When an O atom (neighbours Ga at 1.88 Å (which has 4 O), In at 2.12 Å (5 O), In at 2.18 Å (5 O); 2.89 Å from the defect) at an O vacancy (charge +2; the missing O was bonded to 3 In; nearest metals In at 2.3 Å, In at 2.4 Å, In at 3.0 Å, Ga at 3.5 Å and In at 3.6 Å) in reduced-density amorphous InGaZnO4 (ρ = 5.53 g cm⁻³) is calculated with r²SCAN with a full core hole (remark: such values missed their lab check; a learned potential made the glass; includes a lasting rearrangement of the glass), the O K-edge NEXAFS onset shift referenced to the same atom without the defect is -0.33 eV and the shift in the center of gravity of the O K-edge absorption relative to the same atom without the defect is -0.04 eV.